First-principles data

* antiparallel AbC BaaB stacking of a GaSe-prototype AlSe layer on a HfSe₂ layer, site letters run upward, cations lowercase and anions uppercase, layers constrained to equal in-plane lattice constants: DFT-LDA (remark: not checked against measurements) energy of the valence band top measured from the vacuum level above -5.586 eV, vacuum-aligned CBM (top-side vacuum reference) -5.272 eV
* monoclinic ZrO₂ [#14], complex formed by Nb on the Zr site and an O vacancy (Nb(Zr)–V(O)), charge +2, spin 1/2, on the O site with 3 Zr at a mean 2.09 Å, about C1 symmetry, nucleus: Zr with 6 O at 2.04 to 2.24 Å, 3.57 Å from the atom with the most spin: HSE (remark: hardly checked against measurements for such a metal; the isotropic part is numerically unsure by about 3 MHz; the isotropic part lacks core polarization) smallest-magnitude principal value of the ⁹¹Zr hyperfine tensor 2.58 MHz, intermediate-magnitude principal value of the ⁹¹Zr hyperfine tensor 8.37 MHz, largest-magnitude principal value of the ⁹¹Zr hyperfine tensor 10.4 MHz
* clean (0001) surface of ruthenium, band of the rock of CH2 bonded to C and Ru (mixed with the bend of CH bonded to two C, Pt and Ru; twist of CH2 bonded to C and Ru; the higher in wavenumber of 2 such; one mode per cell) at the reacting site after the step Pt(MeCp)Me3 → C9H15Pt* + H* (Pt(MeCp)Me3 dissociates at a C-H bond of the ring's methyl), 1.0 nm² surface cell: rev-vdW-DF2 (remark: not checked against measurements; the product may have lower forms) IR band intensity per simulation cell (electric field along the surface normal) 0.0 km/mol
* beryllium-doped 4H-SiC (P6_3mc) containing 1.3×10²¹ cm⁻³ of substitutional Be_Si (2.78% of that sublattice), periodic supercell, dopant charge state q = 0, h site next to 4 C, undoped r2SCAN cell parameters, site point group 3m, SOC not included: LAK on r²SCAN geometries (remark: the same calculation in HSE06 missed its lab check; another form is close in energy, and other methods may prefer it) optical effective mass of the undoped host at the same hole concentration in the rigid-band approximation 1.12 m_e, unscreened plasma energy of the undoped host in the rigid-band approximation at the same hole concentration 1.82 eV
* hydroxylated α-Al₂O₃(11̄02) with terminal and bridging OH densities of 4.1 and 4.1 nm⁻² respectively, ordered monolayer of the aminosilane C14H16F17NSi (O-H* + R-SiMe2(NMe2) → O-SiMe2R* + HNMe2, R = 1H,1H,2H,2H-perfluorodecyl), 2.74 molecules/nm², 2 per cell: rev-vdW-DF2 (remark: this kind of calculation missed its lab check; such tilts were far too large) average inclination of the tails to the substrate normal 40.5 deg
* Si2N2O [Cmc21], Al on Si's site next to O on N's site, charge +1, spin 1/2, about C1 symmetry: PBEsol on HSE06 geometries sum of Al atomic spin populations 0.00 electrons, sum of N atomic spin populations 0.87 electrons, sum of O atomic spin populations 0.14 electrons, sum of Si atomic spin populations 0.00 electrons
* GaN, complex formed by Li on the Ga site and Mn on the Ga site (Li(Ga)–Mn(Ga)), charge -2, Cs symmetry, local vibrational mode: the 5th highest of 8, mainly a stretch of N-Li, in a phonon gap: r²SCAN fraction of the mode's kinetic energy localized on the defect's Li atom 0.51, squared amplitude of the normalised mass-weighted eigenvector on one N atom at a distance of 2.13 Å from the defect Li 0.36, inclination to the c axis of the motion of the lithium atom in the defect 71 deg
* TiN [Fm-3m], dissolved V, rich limits set by the pure elements or spontaneous vacancies, ignoring other compounds: r²SCAN (remark: not checked against measurements) equilibrium interstitial diffusion activation energy Q in the Ti-rich limit, measured from its lowest-energy site 8.00 eV, equilibrium interstitial diffusion activation energy Q in the N-rich limit, measured from its lowest-energy site 10.22 eV